Computed values

interstitial O at the Σ3 (112)[1-10] symmetric tilt grain boundary in fluorite CoSi2 (preferred interstitial site, areal solute density 1/1.04 nm⁻²) was studied in r2SCAN meta-GGA (remark: not checked against measurements), where its interstitial segregation energy with respect to bulk CoSi₂ (negative if segregation is exothermic) equals -1.28 eV.